Calculations on BaPdCdGa (R3m, No. 160) (ε_[0001] = +1%, uniaxial) with r2SCAN yield an electronic DOS in a window of about ±0.2 eV centered on the Fermi energy of 0.571 states/eV per atom, an average electron speed at the Fermi level of 5.147 10⁵ m/s, an E_strained − E_unstrained of 0.215 meV per atom and an axial stress under uniaxial loading (tensile positive) of 0.349 GPa.
Calculations on ordered Ti₀.₅Zr₀.₅SnSb (P4mm, No. 99) with r²SCAN+D3(BJ)-ATM yield an electronic DOS in a window of about ±0.2 eV centered on the Fermi energy of 0.446 states/eV per atom.
With SOGGA, we obtain for ScZrRuPt (F-43m, No. 216) an electronic DOS in a window of about ±0.2 eV centered on the Fermi energy of 0.737 states/eV per atom and an average electron speed at the Fermi level of 4.438 10⁵ m/s.
With LDA, we obtain for TaCu₂In (Fm-3m, No. 225) (ε_biax = +1% in the (110) plane) an electronic DOS in a window of about ±0.2 eV centered on the Fermi energy of 0.517 states/eV per atom and an average electron speed at the Fermi level of 3.372 10⁵ m/s.
With r²SCAN-L, we obtain for Ta₃Ir (Pm-3n, No. 223) an electronic DOS in a window of about ±0.2 eV centered on the Fermi energy of 0.390 states/eV per atom.
With WC, we obtain for InSn₃ (I4/mmm, No. 139) (remark: doubtful) an electronic DOS in a window of about ±0.2 eV centered on the Fermi energy of 0.439 states/eV per atom.
With PBEsol, we obtain for Ta₃Ru (Immm, No. 71) an electronic DOS in a window of about ±0.2 eV centered on the Fermi energy of 0.549 states/eV per atom and an average electron speed at the Fermi level of 5.125 10⁵ m/s.
With r2SCAN, we obtain for TaNb₃CN₃ (P4mm, No. 99) an electronic DOS in a window of about ±0.2 eV centered on the Fermi energy of 0.390 states/eV per atom.
Calculations on ordered InAs₀.₂₅P₀.₇₅ (Pm-3m, No. 221) (ε_[110] = -1%, uniaxial) with r2SCAN yield an electronic DOS in a window of about ±0.2 eV centered on the Fermi energy of 0.560 states/eV per atom, an E_strained − E_unstrained of 0.585 meV per atom and an axial stress under uniaxial loading (tensile positive) of -0.954 GPa.
With HSE06, we obtain for NbCoAg (P63/mmc) an electronic DOS in a window of about ±0.2 eV centered on the Fermi energy of 0.565 states/eV per atom, a spin polarization near E_F of -56.14 % and a largest single-site spin moment (m_max) of 2.196 Bohr magnetons.
Calculations on ordered CuSnAs₁.₅Sb₀.₅ (C2, No. 5) with BEEF-vdW yield an electronic DOS in a window of about ±0.2 eV centered on the Fermi energy of 0.502 states/eV per atom.
Calculations on NbAsS (Immm) (+3% uniaxial strain along [001]) with TM yield an electronic DOS in a window of about ±0.2 eV centered on the Fermi energy of 0.762 states/eV per atom, an E_strained − E_unstrained of 7.012 meV per atom and an axial stress under uniaxial loading (tensile positive) of 4.439 GPa.
Calculations on NiSn₄ (I4/mmm, No. 139) (ε_biax = -2.4% in the (001) plane) with HSE06 yield an electronic DOS in a window of about ±0.2 eV centered on the Fermi energy of 0.366 states/eV per atom and a ⟨σ_∥⟩ (tension positive) of -4.598 GPa.
With HSEsol, we obtain for Ba₂PtCuN (P4/mmm, No. 123) an electronic DOS in a window of about ±0.2 eV centered on the Fermi energy of 0.323 states/eV per atom.
With r²SCAN+SOC, we obtain for TiNbCN (Pmm2, No. 25) an electronic DOS in a window of about ±0.2 eV centered on the Fermi energy of 0.648 states/eV per atom and an average electron speed at the Fermi level of 2.772 10⁵ m/s.
Calculations on Nb₂VRh (P4/mmm, No. 123) with optB88-vdW yield an electronic DOS in a window of about ±0.2 eV centered on the Fermi energy of 0.880 states/eV per atom and an average electron speed at the Fermi level of 2.808 10⁵ m/s.